{"formula": "barium holmium oxide Ba3Ho2O6", "sg": "Cmcm", "xc": "HSE06", "mean atomic volume [Å³ per atom]": 17.6}
{"formula": "yttrium copper phosphide YCuP", "sg": "P63/mmc", "xc": "r2SCAN", "magnetic moment [μ_B/atom]": 0.00}
{"formula": "RbPdF3", "sg": "Pm-3m", "xc": "PBEsol, of the electrons alone", "index of refraction (n)": 4.823, "birefringence Δn": 0.000}
{"formula": "NbSbO4", "sg": "Pna21", "xc": "r2SCAN+rVV10", "crystallographic density D_x [g/cm³]": 5.77, "E_compound − E_competing phases [meV atom⁻¹]": -36, "E_coh per atom [eV/atom]": 5.84, "measured": "density = 5.68 g/cm³ (stibiocolumbite, calculated from unit cell, X-ray)"}
{"formula": "V-Ni-Al compound V2NiAl7", "sg": "I4/mmm", "xc": "r2SCAN", "mean atomic volume [Å³ per atom]": 13.9}
{"formula": "titanium rhodium phosphide TiRhP", "sg": "Pnma", "case": "spin-unpolarized", "xc": "r2SCAN", "modulus of elasticity in shear [GPa]": 110, "Young's modulus E [GPa]": 283}
{"formula": "PdLa2H3O2", "sg": "C2/m", "xc": "r2SCAN", "enthalpy of formation [eV/atom]": -1.88}
{"formula": "Th-Pb-Bi compound ThPbBi", "sg": "P4/nmm", "xc": "r2SCAN+rVV10", "B_0 [GPa]": 70}
{"formula": "magnesium chromium selenide Mg3CrSe4", "sg": "Pm-3m", "xc": "r2SCAN", "mean atomic volume [Å³ per atom]": 20.1}
{"formula": "Mg2SiS4", "sg": "Pna21", "case": "spin-unpolarized", "xc": "r2SCANh", "theoretical energy gap [eV]": 4.28}
{"formula": "iron antimonide FeSb2", "sg": "I4/mcm", "xc": "r2SCAN", "magnetic moment [μ_B/atom]": 0.88}
{"formula": "Rb2PbO6H6", "sg": "R-3", "xc": "r2SCAN+rVV10", "enthalpy of formation [eV/atom]": -1.30}
{"formula": "cesium lithium chromium fluoride Cs2LiCr3F12", "sg": "R-3m", "xc": "r2SCAN+U", "theoretical lowest direct bandgap [eV]": 3.07}
{"formula": "Tl3B2Cl9", "sg": "P-1", "xc": "r2SCAN+rVV10", "crystallographic density D_x [g/cm³]": 4.18, "E_compound − E_competing phases [meV atom⁻¹]": 69, "E_coh per atom [eV/atom]": 3.40}
{"formula": "cubic perovskite CsCaF3", "sg": "Pm-3m", "xc": "r2SCAN+rVV10", "crystallographic density D_x [g/cm³]": 4.23, "E_compound − E_competing phases [meV atom⁻¹]": -12, "E_coh per atom [eV/atom]": 4.91}
{"formula": "Y3SiTe6", "sg": "P2/m", "xc": "r2SCAN+rVV10", "theoretical energy gap [eV]": 0.83}
{"formula": "thallium palladium sulfide Tl2Pd3S4", "sg": "Fddd", "xc": "r2SCAN", "mean atomic volume [Å³ per atom]": 22.6}
{"formula": "Ac3Cu3Sb4", "sg": "I-43d", "xc": "r2SCAN+rVV10", "enthalpy of formation [eV/atom]": -0.91}
{"formula": "ordered Ba0.5Sr0.5Fe2O4", "sg": "P-31m", "xc": "PBE", "crystallographic density D_x [g/cm³]": 4.59, "E_compound − E_competing phases [meV atom⁻¹]": -59, "E_coh per atom [eV/atom]": 5.31}
{"formula": "lanthanum thorium oxide La2ThO5", "sg": "R-3m", "xc": "DD-r2SCANH with spin-orbit coupling", "smallest vertical gap relative to the band gap E_g, both from DD-r2SCANH [eV]": 0.09}
{"formula": "RbAg2AsO4", "sg": "I-42m", "xc": "HSE06", "enthalpy of formation [eV/atom]": -1.05}
{"formula": "calcium aluminum silicide Ca5AlSi2", "sg": "I4/mcm", "xc": "r2SCAN", "theoretical energy gap [eV]": 0.00}
{"formula": "NSO3F3", "sg": "P1", "xc": "r2SCAN+D3", "magnetic moment [μ_B/atom]": 0.00}
{"formula": "RhBe2", "sg": "I4/mmm", "xc": "r2SCAN", "magnetic moment [μ_B/atom]": 0.00}